Task: estimate the PBE result for a Hf substitutional on Nb in NbNiSi [F-43m] (1 in 8) (remark: doubtful).
Answer: density of states within about 0.4 eV of the Fermi level 0.750 states/eV per atom

Q: What does r²SCAN give for NbWTi2O8 [Pm]?
A: The density of states within about 0.4 eV of the Fermi level is 0.409 states/eV per atom.

Task: estimate the PBE result for ZrMoN2 [P-6m2].
Answer: density of states within about 0.4 eV of the Fermi level 0.427 states/eV per atom

Q: What does PBE+D3(BJ) give for TaWS2Se2 [P3m1]?
A: The density of states within about 0.4 eV of the Fermi level is 0.349 states/eV per atom.

Task: estimate the r²SCAN result for NiAsP [Pca2_1].
Answer: density of states within about 0.4 eV of the Fermi level 0.174 states/eV per atom

Task: estimate the r²SCAN result for a neutral vacant Al site (site 3 of 3) in h-TiAl2 (36-atom cell).
Answer: density of states within about 0.4 eV of the Fermi level 0.511 states/eV per atom

Task: estimate the r²SCAN result for C15 HfZn2 [Fd-3m].
Answer: density of states within about 0.4 eV of the Fermi level 0.896 states/eV per atom

Q: What does LDA give for a neutral vacant Ti site in TiWAl6 [P4/mmm] (32-atom cell)?
A: The density of states within about 0.4 eV of the Fermi level is 0.420 states/eV per atom.

Q: What does LDA give for a neutral Si vacancy (site 5 of 6) in Si2CGe [P3m1] (36-atom cell)?
A: The density of states within about 0.4 eV of the Fermi level is 0.186 states/eV per atom.

Q: What does r²SCAN give for a neutral vacant Zn site in ZnAg3 [P6_3/mmc] (24-atom cell) (remark: doubtful)?
A: The density of states within about 0.4 eV of the Fermi level is 0.297 states/eV per atom.

Q: What does LDA (VWN) give for a Cu substitutional on Ag (site 4 of 4) in Ag9In2Sn [P2/m] (1 in 18)?
A: The density of states within about 0.4 eV of the Fermi level is 0.297 states/eV per atom.

Task: estimate the PBE result for neutral Mo on the W site (site 1 of 2) in TaW2MoN4 [P3m1] (32-atom cell).
Answer: density of states within about 0.4 eV of the Fermi level 0.358 states/eV per atom

Q: What does PBEsol give for Zn substituting for Al (site 1 of 2) in GaAl2BSb4 [P3m1] (1 in 8)?
A: The density of states within about 0.4 eV of the Fermi level is 0.113 states/eV per atom.

Q: What does r²SCAN give for a neutral Ti vacancy in TiMo [Cmmm] (32-atom cell)?
A: The density of states within about 0.4 eV of the Fermi level is 0.973 states/eV per atom.

Q: What does PBEsol give for Ir4ZnAlB4 [C2/m]?
A: The density of states within about 0.4 eV of the Fermi level is 0.229 states/eV per atom.

Q: What does LDA give for a Ta substitutional on W (site 1 of 2) in W3MoSi8 [Cmmm] (1 in 9)?
A: The density of states within about 0.4 eV of the Fermi level is 0.185 states/eV per atom.